Li_Al in wurtzite AlN (P63mc, #186) (in its lowest form at each charge) was studied in r2SCAN (remark: not checked against measurements), where its transition level above valence band (-1/-2) equals 1.36 eV, its pressure coefficient of the transition level's height above the valence band (-1/-2) equals 3 meV/GPa and its pressure coefficient of the transition level's depth below the conduction band (-1/-2) equals 39 meV/GPa. Within HISS, a nearest-neighbor Zn_Si–H_i pair in c-Si (net spin 1 μB at charge 0 and 0 μB at charge -1) (remark: this method missed its lab check) is found to have a transition level above valence band (0/-1) of 0.41 eV and a transition level below conduction band (0/-1) of 1.02 eV. Within HISS, N_i in wurtzite GaN (P63mc, #186) (net spin 1 μB at charge +2 and 2 μB at charge +1) (remark: this method missed its lab check) is found to have a transition level above valence band (+2/+1) of 0.55 eV and a transition level below conduction band (+2/+1) of 3.51 eV. an extra Cu atom at an interstitial site inside free-standing monolayer InSe was studied in dielectric-dependent range-separated hybrid r2SCAN (remark: depends on the cell's size; the same atoms are lower as another defect; such values missed their lab check), where its transition level above valence band (0/-1) equals 2.56 eV, its transition level below conduction band (0/-1) equals 0.62 eV and its transition level relative to the vacuum level (0/-1) equals -4.38 eV.